Computed values

According to PBEsol on HSE06 geometries, substitutional Ag (Ag_Si) in silicon (charge -2, spin 1/2, about C1 symmetry, nucleus: Si with 4 Si at 2.34 to 2.37 Å, 5.92 Å from the atom with the most spin) has an integrated spin magnetization in the atom's Voronoi volume of 0.020 electrons.